{"compound": "SiO2 (amorphous, surface OH: 4.1 nm⁻²)", "system": "band of the symmetric Si-Cl stretch of Cl bonded to Si (one mode per cell) at the reacting site after the step O-H* + SiCl4 → O-SiCl3* + HCl, 1.5 nm² cell", "method": "r2SCAN+rVV10", "remark": "such values missed their lab check in r2SCAN+rVV10; one small patch, and a learned potential made the glass; the product may have lower forms; less sure, as it couples to atoms that were held", "harmonic wavenumber [cm-1]": 453, "harmonic wavenumber with D in place of H [cm-1]": 453}
{"compound": "adsorbate-free GaAs(110)", "system": "band of the antisymmetric C-H stretch of CH3 bonded to N (the lower in wavenumber of 2 such; 2 modes per cell) at the reacting site after the step SiMe3(NMe2) → SiMe3* + NMe2*, 1.4 nm² cell", "method": "r2SCAN+rVV10", "remark": "the product may have lower forms", "harmonic wavenumber (intensity-weighted mean) [cm-1]": 2950, "anharmonic wavenumber (Morse estimate) [cm-1]": 2819, "harmonic wavenumber with D in place of H [cm-1]": 2183}
{"compound": "bare (0001)-oriented Ru", "system": "band of the antisymmetric stretch of H bonded to Ru and Si (mixed with the symmetric stretch of H bonded to Ru and Si; bend of SiH bonded to three Ru; one mode per cell) at the reacting site before the step Cl* + SiH3* → SiH3Cl (earlier: SiH3Cl dissociates at its bond to Cl), 1.0 nm² cell", "method": "rev-vdW-DF2", "remark": "such values missed their lab check in r2SCAN+rVV10", "harmonic wavenumber [cm-1]": 784}
{"compound": "β-phase Si3N4 (10-10) surface with areal densities of 4.5 NH2/nm² and 4.5 NH/nm²", "system": "band of the N-H stretch of hydrogen-bonded NH bonded to Hf and Si (one mode per cell) at the reacting site after the step N-H* + HfCl4 → N-HfCl3* + HCl, 1.3 nm² cell", "method": "DFT (PBEsol)", "remark": "such values missed their lab check in r2SCAN+rVV10; the product may have lower forms", "harmonic wavenumber [cm-1]": 3231}
{"compound": "InGaZnO4 (amorphous, surface OH: 6.9 nm⁻²)", "system": "band of the Al-O stretch of O bonded to Al and two Zn (mixed with the skeletal bend at Zn bonded to four O; one mode per cell) at the reacting site before the step O-H* + O-AlCl2* → (O)2AlCl* + HCl (earlier: AlCl3 monomer binds at O-H and loses Cl as HCl), 1.2 nm² cell", "method": "rev-vdW-DF2", "remark": "such values missed their lab check in r2SCAN+rVV10; one small patch, and a learned potential made the glass; other bonds also changed, which the equation doesn't show", "harmonic wavenumber [cm-1]": 809}
{"compound": "bare (111)-oriented Rh", "system": "band of the C-C stretch of CH bonded to two C and Co (the lower in wavenumber of 2 such; one mode per cell) at the reacting site after the step CoCp(CO)2 → Co(C5H5)(CO)* + CO*, 1.0 nm² cell", "method": "DFT (PBEsol)", "remark": "such values missed their lab check in r2SCAN+rVV10; the product may have lower forms", "harmonic wavenumber [cm-1]": 1120}
{"compound": "saturated GaN(10-10) with one Ga–NH2 bond per topmost Ga and one N–H bond per topmost N", "system": "band of the bend of NH bonded to Ga and Si (the lower in wavenumber of 2 such; one mode per cell) at the reacting site after the step N-H* + SiMe3(NMe2) → N-SiMe3* + HNMe2, 1.0 nm² cell", "method": "r2SCAN+rVV10", "remark": "the product may have lower forms", "harmonic wavenumber [cm-1]": 637}
{"compound": "otherwise H-terminated Si(110)", "system": "band of the Si-H stretch of SiH bonded to three Si (one mode per cell) beside the reacting site before the step SiH3CH3(g) → SiH2CH3* + H* (at two bonded surface atoms (bare Si and bare Si)), 1.3 nm² cell", "method": "DFT (PBEsol)", "harmonic wavenumber [cm-1]": 2091}